{"formula": "ordered Cd0.5Zn0.5Se", "sg": "P3m1, No. 156", "xc": "r2SCAN and r2SCAN+rVV10", "n (E ⊥ c)": 2.516, "refractive index nc (E ∥ c)": 2.560}
{"formula": "Pt4TiZr2Sb4", "sg": "I-42m, No. 121", "xc": "r²SCAN", "n (E ⊥ c)": 4.106, "refractive index nc (E ∥ c)": 4.022}
{"formula": "SrSbAsO6", "sg": "P312, No. 149", "xc": "r²SCAN", "n (E ⊥ c)": 1.862, "refractive index nc (E ∥ c)": 1.693}
{"formula": "Nb3SBr7", "sg": "P3m1, No. 156", "xc": "r²SCAN", "n (E ⊥ c)": 2.639, "refractive index nc (E ∥ c)": 2.216}
{"formula": "NaCaAlF6", "sg": "P321", "xc": "r²SCAN", "n (E ⊥ c)": 1.383, "refractive index nc (E ∥ c)": 1.382}
{"formula": "BiAsN", "sg": "Cm, No. 8", "xc": "r2SCAN and r2SCAN+rVV10", "refractive index n for polarisation along θ = 1° from z, φ = 0° from x": 2.061, "index of refraction for b-polarized light": 3.596, "refractive index for polarisation parallel to the a-axis": 3.604}
{"formula": "orthorhombic LISe", "xc": "r²SCAN", "refractive index for polarisation parallel to the a-axis": 2.310, "index of refraction for b-polarized light": 2.278, "refractive index nc (E ∥ c)": 2.321, "observed": "refractive index 2.3486 (single crystal, at 1000 nm, greatest principal value, as-grown crystal, n_Z), refractive index 2.339 (single crystal, at 1000 nm, middle principal value, as-grown crystal, n_Y)"}
{"formula": "Ti2Ca3O7", "sg": "Imm2, No. 44", "xc": "r²SCAN", "refractive index for polarisation parallel to the a-axis": 2.212, "index of refraction for b-polarized light": 2.192, "refractive index nc (E ∥ c)": 2.175, "observed": "Ti2Ca3O7 (Cmc21): refractive index 2.22 (at 589 nm, in the basal plane), refractive index 2.16 (at 589 nm, along c)"}